First-principles data

DFT-PBE gives CsKP3 in Fmmm, orthorhombic a calculated density of 2.70 g/cm^3, an energy relative to competing phases of 6 meV/atom and a crystal binding energy relative to isolated atoms of 2.88 eV per atom.
DFT (r2SCAN) predicts that Ca5Sn3 in I4/mcm, tetragonal has a calculated density of 3.61 g/cm^3, an energy relative to competing phases of 6 meV/atom, a crystal binding energy relative to isolated atoms of 3.28 eV per atom and an electronic DOS g(EF) of 0.25 per eV per atom.
rev-vdW-DF2 gives LiYCSe in C2/m, monoclinic a calculated density of 4.43 g/cm^3 and an electronic DOS g(EF) of 0.23 per eV per atom.
r2SCAN+rVV10 predicts that RbAuCrO4 in Cmcm, orthorhombic has a calculated density of 5.28 g/cm^3, an energy relative to competing phases of 126 meV/atom and a crystal binding energy relative to isolated atoms of 4.34 eV per atom.
r2SCAN+rVV10 gives LiBi3O4Cl2 in Amm2, orthorhombic a calculated density of 7.23 g/cm^3, an energy relative to competing phases of 5 meV/atom and a crystal binding energy relative to isolated atoms of 3.93 eV per atom.
r2SCAN+rVV10 gives Hg3TaF6 in P-31m, trigonal a calculated density of 9.08 g/cm^3, a crystal binding energy relative to isolated atoms of 4.02 eV per atom and an electronic DOS g(EF) of 0.08 per eV per atom.
r2SCAN+rVV10 predicts that KTlI2 in P4/mmm has a calculated density of 5.53 g/cm^3, an energy relative to competing phases of 25 meV/atom and a crystal binding energy relative to isolated atoms of 2.71 eV per atom.
DFT (r2SCAN) predicts that scheelite-type AgReO4 has a calculated density of 7.13 g/cm^3, an energy relative to competing phases of -147 meV/atom and a crystal binding energy relative to isolated atoms of 5.04 eV per atom. When it is measured, the density is 7.05 g/cm³ (298 K).
DFT (r2SCAN) gives Pd5InSi in P4/mmm, tetragonal a calculated density of 10.23 g/cm^3, a crystal binding energy relative to isolated atoms of 4.55 eV per atom and an electronic DOS g(EF) of 0.269 per eV per atom.
DFT (r2SCAN) gives AgCd(NO2)3 in R3, rhombohedral a calculated density of 2.74 g/cm^3, an energy relative to competing phases of 171 meV/atom and a crystal binding energy relative to isolated atoms of 3.52 eV per atom.
DFT (r2SCAN) predicts that 2H-MoTe2 has a calculated density of 7.20 g/cm^3 and a crystal binding energy relative to isolated atoms of 3.69 eV per atom. Measurements on it find a density of 7.7 g/cm³ (hexagonal, 298 K) and a cohesive energy of 4.05 eV per atom (heats of formation).
r2SCAN+rVV10 gives tetragonal LaBiOS2 a calculated density of 6.26 g/cm^3, an energy relative to competing phases of -5 meV/atom and a crystal binding energy relative to isolated atoms of 5.14 eV per atom.